compound; symmetry; functional; result; lab value
ZnP3S3; P-1, No. 2; HSE06; calculated min. direct gap 1.69 eV; -
cesium aluminum telluride CsAlTe2; I-4m2, No. 119; HSE06; calculated min. direct gap 2.17 eV; -
Na2SnCl4; Cmmm; HSE06; calculated min. direct gap 4.03 eV; -
KPO3; P21/c; HSE06; calculated min. direct gap 7.30 eV; -
Sr2NF; I41/amd, No. 141; HSE06; calculated min. direct gap 2.10 eV; -
cesium tin phosphide CsSnP; P63mc, No. 186; HSE06; calculated min. direct gap 1.02 eV; -
lithium indium telluride LiInTe2; R-3m, No. 166; HSE06; calculated min. direct gap 0.55 eV; LiInTe2 (tetragonal, I-42d): band gap 1.5 eV (direct)
rubidium tungsten oxide Rb2WO4; Cmcm, No. 63; HSE06; calculated min. direct gap 6.05 eV; -
lithium scandium indium chloride LiScIn2Cl6; Fm-3m, No. 225; HSE06; calculated min. direct gap 4.31 eV; -
TlLuS2; R-3m; HSE06; calculated min. direct gap 3.20 eV; -
KICl; I4/mmm, No. 139; HSE06; calculated min. direct gap 2.71 eV; -
In2BaPoO6; R3, No. 146; HSE06; "calculated min. direct gap 4.53 eV; crystal density 7.53 g/cc; formation energy ΔEcp relative to the most competing phases 32 meV per atom"; -
MgZn2P2; P-3m1; HSE06; calculated min. direct gap 2.16 eV; -
NaAs4O6Br; P6/mmm, No. 191; HSE06; calculated min. direct gap 4.54 eV; -
KSb4O6Br; P6/mmm, No. 191; HSE06; calculated min. direct gap 3.88 eV; -
W2Sb3O9(BO3); P1; HSE06; calculated min. direct gap 3.42 eV; -
SrGeS2; P21, No. 4; r2SCAN; calculated min. direct gap 2.11 eV; -
Rb2Po2O5; Pba2, No. 32; HSE06; calculated min. direct gap 2.29 eV; -
lithium phosphide LiP2; P2/m, No. 10; r2SCAN; calculated min. direct gap 1.49 eV; -
scheelite-type LaAsO4; -; HSE06; calculated min. direct gap 6.28 eV; -
AsTeI; P3m1, No. 156; HSE06; calculated min. direct gap 1.55 eV; -
antiperovskite BiMg3N; -; HSE06; calculated min. direct gap 1.50 eV; -
BeC2H6; Ibam; r²SCAN+D3; calculated min. direct gap 5.41 eV; -
MgLi2SiPo4; I-4, No. 82; r2SCAN; calculated min. direct gap 1.56 eV; -